Simulation summary

monoclinic ZrO2, Si-for-Zr substitution paired with an O vacancy, charge +1, spin 1/2, on the O site with 3 Zr at a mean 2.09 Å, about C1 symmetry, nucleus: Zr with 6 O at 2.04 to 2.35 Å, 3.82 Å from the atom with the most spin | HSE06 (remark: this charge is never the stable one) | Voronoi atomic spin population ρ 0.321 electrons | spin-up minus spin-down s occupation in the atom's PAW sphere 0.037 electrons | net p-electron spin within the atom's projector augmented-wave sphere 0.005 electrons | N_d↑ − N_d↓ in the atom's PAW sphere 0.140 electrons | N_f↑ − N_f↓ in the atom's PAW sphere 0.001 electrons
α-cristobalite SiO2(101) with 4.9 single silanols per nm², etch step (*NH)SiF(CH3)2 + HF(g) + H2O(g) → *NH2 + H2O(g) + SiF2(CH3)2(g) (HF breaking the last Si-N back bond, with H2O as the proton's relay), 1.63 nm² cell | r2SCAN+rVV10 | theoretical thin-slab bandgap (before the etch step, surface states included) 6.01 eV | theoretical E_g (thin slab with surface states, after the step, any gaseous product desorbed) 6.04 eV
GeH4 adsorbed on the clean La2O3(0001) surface of the hexagonal phase, undissociated, 0.83 molecules/nm² | r2SCAN+rVV10 | deformation energy of the surface 0.00 eV | adsorbate distortion energy 0.00 eV | ΔE_int of the deformed adsorbate and slab -0.31 eV | nonlocal dispersion contribution to the adsorption energy -0.16 eV | change in vibrational zero-point energy (ZPE) due to adsorption 0.04 eV | top harmonic vibrational wavenumber of the adsorbate 2178 cm-1
substitutional In on an Al site near the amorphous Al2O3/amorphous In3GaZn2O8 interface, z = 2.0 Å into a-Al2O3 (z = 0 at interface 2), bonding neighbors: 4 O | HSE06 (remark: one site in one model) | total spin magnetisation in charge state 0 0.00 μB | nearest-neighbor distance of the In atom, to O, charge state 0 2.026 Å | intrinsic atomic orbital charge, In atom, q = 0 1.27 e
the reaction AlH3(N(CH3)3)* → AlH3* + N(CH3)3* on Al/Ir-terminated IrAl(110) precovered with 15.6 Ir per nm², 1.02 nm² cell | rev-vdW-DF2 (remark: this method missed its lab check on clean surfaces' barriers; no saddle, and the path may rise further) | maximum energy along the proposed reaction path, relative to the gas-phase reactant -2.18 eV
AlN in P63mc, Al vacancy at the perfect basal screw dislocation, Burgers vector 1/3⟨11-20⟩, line along ⟨11-20⟩, core structure: shuffle set, in the middle of a six-membered ring, one defect per 12.4 Å of line | r2SCAN (remark: this method missed its lab check in Si; the core shifts or is rebuilt, so it depends on the defects' spacing) | binding energy to the dislocation (positive = attractive) at a Fermi level 0.28 eV above the VBM 3.63 eV | binding energy to the dislocation (positive = attractive) at a Fermi level 4.6 eV above the VBM 2.23 eV
hydroxylated monoclinic HfO2(001), with 7.6 bridging OH per nm², then modified (OH replaced by F: 0.9 per nm²), recoil ejection of F from the surface, T = 0 K, cell area A = 1.06 nm², E_recoil = 9.518 eV, outward and ⊥ surface, F bound to 2 substrate Hf atoms, height −0.60 Å relative to the topmost atom, single trajectory | r2SCAN molecular dynamics (remark: the fragment may still share charge with the slab where its flight was stopped) | normal kinetic energy of the F atom at 48.25 fs 3.32 eV | normal kinetic energy of the F atom at 57.25 fs 3.07 eV
reaction Al(N(CH3)2)(C2H5)2* → Al(N(CH3)2)(C2H5)* + C2H5* on Al-terminated D023-ZrAl3(110) | RPBE//rev-vdW-DF2 | activation energy from the adsorbed reactant 0.08 eV | transition-state energy relative to the gas-phase reactant -0.54 eV
L12 Al3Sc Σ5 (310)[001] symmetric tilt boundary with Ta replacing Al, 0.95 solutes per nm² of boundary | PBEsol (remark: not checked against measurements) | segregation energy from the same sort of site in bulk Al3Sc (negative if bound) at the most stable site -1.43 eV
amorphous 1:1:2 indium-gallium-zinc oxide, Zn atom (neighbours O at 1.94, 1.94 and 2.03 Å; H at 1.76 Å; nearest metal In at 3.08 Å; 1.76 Å from the defect) at an O vacancy holding two H (charge +2; as one H on metal and a hydroxyl; the missing O was bonded to 2 In and 2 Zn; nearest metals Zn at 1.9 Å, In at 2.2 Å, In at 2.5 Å, Zn at 2.6 Å and Ga at 3.3 Å) | HSE06 ΔSCF on r2SCAN geometries (remark: not checked against measurements; a learned potential made the glass; without the cell's charged background, about 0.2 eV higher per unit of positive charge) | zinc 2p core-level binding energy minus its mean value in the film without defects 0.41 eV
Ge, substitutional In impurity paired with a substitutional P impurity, at the measured lattice, charge 0, C3v symmetry, atom: the defect's P, with 3 Ge and 1 In as neighbours | r2SCAN | largest eigenvalue of the on-site force-constant matrix (all other atoms held fixed) 11.3 eV/Å² | on-site force constant along the intermediate principal axis (all other atoms fixed) 11.3 eV/Å² | lowest eigenvalue of the single-atom Hessian (all other atoms frozen) 11.2 eV/Å²
SiH3N(CH3)2 adsorbed on Si-terminated IrSi(011) (axes b < a < c) precovered with 19.1 Ir per nm², 1.57 nm² cell | rev-vdW-DF2 (remark: it may split as it lands) | net Bader charge of the adsorbate 0.21 e | work function change upon adsorption, ΔΦ -0.91 eV | top harmonic vibrational frequency of the adsorbed species 3032 cm-1
gas-phase dissociative electron attachment e⁻ + SiF2(OtBu) → SiF(OtBu) + F⁻ | CCSD(T)//ωB97X-D3(BJ) (remark: not checked against measurements) | thermochemical threshold at 0 K 1.17 eV
a Si dangling bond (backed by two O and one Si) near the interface of SiO2 on Si(110), 1.4 Å into the amorphous SiO2 from interface 1, total charge 0, reaction: Si-H + NH3 → Si-NH2 + H2 | r2SCAN (remark: one path at one site in one model; an end point may not be fully relaxed; the path dips below its start; not checked against measurements) | ΔE_rxn -1.24 eV
amorphous Ga-Zn mixed oxide with a molar Ga-to-Zn ratio of 5:1, O atom (bonded to 3 Ga; 2.36 Å from the defect) at interstitial H (charge -1; as a hydroxyl; nearest metals Ga at 2.4 Å, Ga at 2.6 Å, Ga at 2.7 Å, Zn at 3.0 Å and Ga at 3.2 Å) | r2SCAN (remark: not checked against measurements; a learned potential made the glass; metals trap two of the electrons; without the cell's charged background, about 0.2 eV higher per unit of positive charge; with the core hole its sign may differ) | ΔE_B(O 1s, initial state) with respect to the pristine-film O average -0.59 eV | O 1s binding energy shift in the initial-state approximation, relative to the same atom without the defect -0.46 eV
ZrSiO4 in I41/amd, no. 141, F hopping between interstitial positions, path: the lowest for long-range travel along one line, charge +1 | r2SCAN (remark: a rival form or path lies close; not checked against measurements) | migration volume (positive if pressure raises the barrier) -2.7 Å³ | ∂E_m/∂ε_biax in the (001) plane, tensile strain positive -26 meV/% | min. dE_m/dε over orientations (uniaxial stress ∥ [100], tensile ε > 0) -61 meV/% | (∂E_m/∂ε)_max over orientations, uniaxial stress along [100], tension positive 36 meV/%